r2SCAN run on Mn2YGeSi [I4mm, tetragonal] finished: bulk modulus = 91 GPa
r²SCAN+U run on MoFeF7 [Imma, orthorhombic] finished: bulk modulus = 28 GPa
r2SCAN run on Mn2WB4 [Immm, orthorhombic] finished: bulk modulus = 274 GPa
r²SCAN+rVV10 run on Br3F5 [Cm, monoclinic] finished: bulk modulus = 19 GPa
r2SCAN run on Pb5Pd3La2 [Cmc2_1, orthorhombic] finished: bulk modulus = 74 GPa
r2SCAN run on RbSbO3 [Pn-3, cubic] finished: bulk modulus = 94 GPa
r²SCAN+U run on CrFeLa2O6 [P2_1/c, monoclinic] finished: bulk modulus = 180 GPa
r2SCAN run on Zr2AgB3 [R3m] finished: bulk modulus = 163 GPa